1. Ag6TcF12 (space group R-3, #148): r²SCAN formation energy -1.58 eV per atom
2. CdInAsS (space group R3m, #160): HSE06 lattice thermal conductivity in its best direction at 300 K by the Boltzmann equation in HSE06 14.92 W/(m K)